crystal, space group, functional, lowest optical-branch frequency at the BZ center (negative for an imaginary mode) [cm⁻¹]
C2N5Ti6Zr, Cm, GFN1-xTB (tight binding), 150.7
CoO3Zr, R-3, MACE-MPA-0 (machine-learned potential), 132.2
Cs3SeO4F, I4/mcm, SevenNet-0 (machine-learned potential), 28.20
CoTaV, P4/nbm, PBEsol, 73.87
AgK5O2Se, P4/mmm, HISS, 64.45
CaAgTe2, P4/mmm, WC, -37.71
Ge2Ti5Zn, I4/mmm, SevenNet-0 (machine-learned potential), 105.2
BaFeO6Te, P312, PBEsol, 92.39